First-principles data

CrW12Mo11O48 (Cmmm) / r2SCAN+U / volume: 12 Å³/atom
SnSb2Te3 (P-3m1) / r2SCAN+rVV10 / volume: 32 Å³/atom
BaNpO3 (Pm-3m) / r2SCAN meta-GGA / volume: 17 Å³/atom
ScCu2In5 (Cmcm) / r2SCAN meta-GGA / volume: 21 Å³/atom
BiAlTeO6 (P312) / r2SCAN meta-GGA / volume: 12 Å³/atom
Mg2Ag5Cd5 (C2/m) / r2SCAN meta-GGA / volume: 19 Å³/atom
VAu4 (I4/m) / r2SCAN meta-GGA / volume: 17 Å³/atom
CsGe26Te27 (Fm-3m), NSP calculation / HSEsol / volume: 26 Å³/atom